Simulation summary

DFT (r2SCAN) run on RhIrGaAl (P4mm) finished: avg. Im ε_inter for λ from 800 to 2500 nm = 23
DFT (r2SCAN) run on V6Ni16Si7 G-phase finished: average Bader volume of V = 11.3 Å^3, average Bader volume of Ni = 11.9 Å^3, average Bader volume of Si = 10.6 Å^3
r²SCAN+rVV10 run on Hf3Te2 (I4/mmm) finished: average Bader volume of Hf = 18.9 Å^3, average Bader volume of Te = 33.5 Å^3
DFT (r2SCAN) run on Ti4Fe5Al (P4/mmm) (remark: metallic, and in good metals electrons carry most of the heat) finished: bulk/shear modulus ratio = 1.75, vl = 7.37 km s⁻¹, transverse acoustic velocity = 4.19 km s⁻¹, average sound velocity = 4.66 km s⁻¹, ΘD = 599 K, κL,min = 1.6 W/(m·K)
DFT (r2SCAN) run on Zr6CuP2 (P-62m) finished: L* = 79, color coordinate a* = -1, CIELAB yellow-blue coordinate b* = 5, C* (CIELAB color) = 5
DFT (r2SCAN) run on Y6IrCu5 (Cmmm) finished: E_form = -0.35 eV atom⁻¹
DFT (r2SCAN) run on Y6Mg23S (Fm-3m) (remark: metallic, and in good metals electrons carry most of the heat) finished: bulk/shear modulus ratio = 1.80, vl = 5.53 km s⁻¹, transverse acoustic velocity = 3.12 km s⁻¹, average sound velocity = 3.47 km s⁻¹, ΘD = 358 K, κL,min = 0.79 W/(m·K)
DFT (r2SCAN) run on LiVCoGa (F-43m) finished: V 3d electron count per atom (filled states) = 4.0, occupied V 3d band center relative to the valence band maximum = -1.56 eV, Co 3d electron count per atom (filled states) = 7.9, occupied Co 3d band center relative to the valence band maximum = -1.80 eV, Ga 4s electron count per atom (filled states) = 1.2, occupied Ga 4s band center relative to the valence band maximum = -7.07 eV
DFT (r2SCAN) run on Ca2Zn7Al (P-4m2) finished: ωp = 6.46 eV, root mean square (RMS) electron velocity on the Fermi surface = 8.49 ×10⁵ m/s, ρ0 × λ = 10.4 ×10⁻¹⁶ Ω m², minimum plasma frequency = 5.61 eV, ωp,max = 6.85 eV, product of resistivity and electron mean free path along the most favourable axis = 9.01 ×10⁻¹⁶ Ω m²
DFT (r2SCAN) run on VAu2 (Immm) finished: 450 nm reflectance = 48 %, 550 nm reflectance = 47 %, 633 nm reflectance = 50 %, 650 nm reflectance = 51 %
r²SCAN+rVV10 run on Rb2TlAlAs2 (Ibam) finished: E_form = -0.51 eV atom⁻¹
DFT (r2SCAN) run on La5Ir2Cu (I4/mcm) finished: La 5d electron count per atom (filled states) = 2.2, mean energy of the filled lanthanum 5d states measured from the Fermi level = -1.98 eV, La 4f electron count per atom (filled states) = 0.2, mean energy of the filled lanthanum 4f states measured from the Fermi level = -1.84 eV, Ir 5d electron count per atom (filled states) = 7.9, mean energy of the filled iridium 5d states measured from the Fermi level = -2.73 eV
r²SCAN+rVV10 shifted to the HSE06 gap run on C6H8BaO10S2 (P-1) finished: n(0) = 1.72, high-frequency dielectric constant ε∞ = 2.97, refractive index at 589 nm = 1.76, optical birefringence (λ → ∞) = 0.227, birefringence Δn at 589 nm = 0.262, V-number = 27
r²SCAN+rVV10 run on PtBi5 (Cm) finished: L* = 86, color coordinate a* = 0.00, CIELAB yellow-blue coordinate b* = 2, C* (CIELAB color) = 2
DFT (r2SCAN) run on CrRh5As (P4/mmm) finished: DOS at the Fermi level = 0.79 per eV per atom
r²SCAN+rVV10 run on C9H9NO2 (P-1) finished: E_form = -0.23 eV atom⁻¹